Simulation summary

Compound & Symmetry & Case & Method & Result \\
\hline
KNa₄Br₅ & No. 166 & - & PET-MAD-S 1.6 (machine-learned potential) & G_H 12.39 GPa; aggregate Young's modulus Y (VRH) 31.07 GPa; elastic stiffness constant C11 36.48 GPa; elastic stiffness constant C12 11.61 GPa; elastic stiffness constant C13 14.83 GPa; elastic stiffness constant C33 34.00 GPa \\
Cu₂PS₄ & No. 121 & +2.4% biaxial strain parallel to (001), zero out-of-plane strain & MGGAC & calculated bandgap 0.00 eV \\
Y₂S₂Te & No. 71 & - & DD-r2SCANH & calculated bandgap 3.12 eV \\
Li₂ZnBr₄ (lithium zinc bromide) & No. 111 & - & SG4 & average electronic part of the relative permittivity 3.081; mean long-wavelength refractive index 1.755; linear birefringence (e-ray index minus o-ray index) 0.008 \\
CaZnOTe & No. 186 & - & DFT (r2SCAN) & orientationally averaged effective hole mass (harmonic average) 0.331 m0 \\
InGaAlVAs₄ & No. 6 & ε_[100] = +1.6%, uniaxial & DFT-PBEsol & maximum local spin moment 1.774 μ_B; elastic strain energy 1.267 meV atom⁻¹; uniaxial stress σ (positive in tension) 1.081 GPa \\
TaVTi₄Ga₂ & No. 139 & lattice fixed to that of TaVMn₄Ga₂ & DFT (r2SCAN) & N(E) within ~0.2 eV of E_F 1.163 states/eV per atom \\
Pb₄Cd₂Se₅Te & No. 164 & (0001) in-plane biaxial strain of +1.5% & hybrid DFT (HSE06) & out-of-plane strain ε_⊥ for the (0001) orientation -1.460 % \\